Sr2Sb2O5 (Pnma) by DFT-r2SCAN → rms displacement along one axis at 298 K (Sr) 0.094 Å, rms displacement along one axis at 298 K (Sb) 0.091 Å, rms displacement along one axis at 298 K (O) 0.110 Å
ThCr2Si2-type LaCo2P2 (I4/mmm) by DFT-r2SCAN → rms displacement along one axis at 298 K (La) 0.078 Å, rms displacement along one axis at 298 K (Co) 0.074 Å, rms displacement along one axis at 298 K (P) 0.075 Å
Y2CrSbO7 (Imma) by r²SCAN+U → rms displacement along one axis at 298 K (Y) 0.075 Å, rms displacement along one axis at 298 K (Cr) 0.054 Å, rms displacement along one axis at 298 K (Sb) 0.048 Å, rms displacement along one axis at 298 K (O) 0.071 Å
C4H10N2O10Zn (C2/c) by r²SCAN+rVV10 → rms displacement along one axis at 298 K (N) 0.151 Å, rms displacement along one axis at 298 K (H) 0.194 Å, rms displacement along one axis at 298 K (Zn) 0.135 Å, rms displacement along one axis at 298 K (C) 0.143 Å, rms displacement along one axis at 298 K (O) 0.175 Å
BaMgMnTe3 (Cmcm) by r²SCAN+rVV10 → rms displacement along one axis at 298 K (Ba) 0.127 Å, rms displacement along one axis at 298 K (Mg) 0.140 Å, rms displacement along one axis at 298 K (Mn) 0.121 Å, rms displacement along one axis at 298 K (Te) 0.116 Å
copper hydroxyfluoride (Cu(OH)F) (P21/c) by r²SCAN+rVV10 → rms displacement along one axis at 298 K (Cu) 0.092 Å, rms displacement along one axis at 298 K (O) 0.094 Å, rms displacement along one axis at 298 K (H) 0.145 Å, rms displacement along one axis at 298 K (F) 0.113 Å
TlSb3F18 (P-3) by r²SCAN+rVV10 → rms displacement along one axis at 298 K (Tl) 0.113 Å, rms displacement along one axis at 298 K (Sb) 0.122 Å, rms displacement along one axis at 298 K (F) 0.160 Å
Ga4GeSb2Te (I-42m) by r²SCAN+rVV10 → rms displacement along one axis at 298 K (Ga) 0.108 Å, rms displacement along one axis at 298 K (Ge) 0.101 Å, rms displacement along one axis at 298 K (Sb) 0.098 Å, rms displacement along one axis at 298 K (Te) 0.097 Å
NaLi2LaP2 (P-3m1) by DFT-r2SCAN → rms displacement along one axis at 298 K (Na) 0.119 Å, rms displacement along one axis at 298 K (Li) 0.127 Å, rms displacement along one axis at 298 K (La) 0.083 Å, rms displacement along one axis at 298 K (P) 0.086 Å
C7H7CoNO6 (C2/c) by r²SCAN+rVV10 → rms displacement along one axis at 298 K (N) 0.117 Å, rms displacement along one axis at 298 K (H) 0.181 Å, rms displacement along one axis at 298 K (Co) 0.109 Å, rms displacement along one axis at 298 K (C) 0.117 Å, rms displacement along one axis at 298 K (O) 0.144 Å
perovskite RbUO3 by r²SCAN+U → rms displacement along one axis at 298 K (Rb) 0.095 Å, rms displacement along one axis at 298 K (U) 0.051 Å, rms displacement along one axis at 298 K (O) 0.096 Å
VO2 (P-1) by r²SCAN+U → rms displacement along one axis at 298 K (V) 0.068 Å, rms displacement along one axis at 298 K (O) 0.082 Å
La3TaO7 (P-1) by DFT-r2SCAN → rms displacement along one axis at 298 K (La) 0.070 Å, rms displacement along one axis at 298 K (Ta) 0.062 Å, rms displacement along one axis at 298 K (O) 0.088 Å
CaLu2O4 (Fd-3m) by DFT-r2SCAN → rms displacement along one axis at 298 K (Ca) 0.077 Å, rms displacement along one axis at 298 K (Lu) 0.068 Å, rms displacement along one axis at 298 K (O) 0.077 Å
YNi5 (P6/mmm) by DFT-r2SCAN → rms displacement along one axis at 298 K (Y) 0.080 Å, rms displacement along one axis at 298 K (Ni) 0.073 Å
beta1-NiZn by DFT-r2SCAN → rms displacement along one axis at 298 K (Ni) 0.078 Å, rms displacement along one axis at 298 K (Zn) 0.076 Å